HSE06 ΔSCF on r2SCAN geometries predicts that an yttrium atom occupying an indium lattice site in zinc-blende indium phosphide (charge 0, atom: P with 3 In at 2.55 Å and 1 Y at 2.68 Å, 2.7 Å from the defect) (remark: such values missed their lab check, which had only other elements; one k-point can split like atoms by about 0.3 eV) has a P 2p core-level shift relative to the perfect crystal of -0.34 eV.
r2SCAN ΔSCF predicts that a complex of a cadmium atom occupying a gallium lattice site and the gallium vacancy in zinc-blende gallium phosphide (space group F-43m) (charge -2, atom: P with 2 Ga at 2.39 to 2.40 Å, 1 P at 2.45 Å and 1 Cd at 2.76 Å, 1.7 Å from the defect) (remark: such values missed their lab check, which had only other elements; one k-point can split like atoms by about 0.3 eV; less sure, as charge may have moved towards the hole) has a P 2p core-level shift relative to the perfect crystal of -0.38 eV and a core-hole screening component of the phosphorus 2p XPS chemical shift vs. the defect-free crystal of -0.31 eV.